## Rh2CoSe6, (100) film, about 9 Å thick (on the ordered crystal's own axes), with S for the outermost Se
optB88-vdW results
work function φ: 5.3 eV

## (001) Sn2ZnBa surface (Cmcm), 7.1 Å film
r2SCAN+SOC results
work function φ: 3.9 eV

## tungsten semicarbide, (11-20) slab, about 10 Å thick, with Nb for the outermost W
r2SCAN meta-GGA results
work function φ: 3.3 eV

## V5Cr (P63/mmc), (10-10) surface, 12.8 Å film
HSE06 hybrid DFT results
work function φ: 4.1 eV

## (11-20) Al5Ag2Ni surface (R3m), 4.3 Å film
GGA-PBEsol results
remark: doubtful: the cells may differ in a second way, such as a distortion that only some of them made, so their differences needn't come from the stated change
work function φ: 4.4 eV

## (11-20) Cu3Ir surface (R-3m), 6.5 Å film
r2SCAN+SOC results
work function φ: 4.6 eV

## (001) CuPt3Mn surface (Cmcm), 7.7 Å film
HSE06 hybrid DFT results
remark: not the ground state
work function φ: 4.9 eV

## LaAgZn2 (Fm-3m), (110) surface, 12.1 Å film
r2SCAN meta-GGA results
work function φ: 3.1 eV

## PdPtMg4Ge2, (11-20) slab, about 9 Å thick
r2SCAN meta-GGA results
remark: doubtful
work function φ: 4.1 eV

## (110) InRh5Ta4 surface (P4/mmm), 4.1 Å film
r2SCAN+rVV10+SOC results
work function φ: 4.4 eV

## (001) CoCr surface (Pmma), 17.2 Å film
GGA-PBEsol results
work function φ: 4.3 eV

## (001) Pt2Fe surface (I4/mmm), 22.6 Å film
HSE12s results
remark: doubtful
work function φ: 5.2 eV

## (0001) SnPtMg2 surface (P6_3/mmc), 12.6 Å film
r2SCAN meta-GGA results
remark: doubtful
work function φ: 2.6 eV

## (11-20) Al2CeGe2 surface (P-3m1), 8.5 Å film
GGA-PBEsol results
work function φ: 3.8 eV

## (010) AlPd2Sr surface (Pmmn), 3.4 Å film
mBEEF results
work function φ: 4.1 eV

## MnSrSi, (100) slab, about 10 Å thick (on the ordered crystal's own axes)
optPBE-vdW results
work function φ: 3.3 eV